DFT results

Formula  Space group  Case  Method  Volume [Å³/atom]
VW₂Si₆  Immm, No. 71  -  DFT (r2SCAN)  13
MgCd3Se3Te  Pmm2  -1% biaxial strain in the (001) plane  DFT (r2SCAN)  24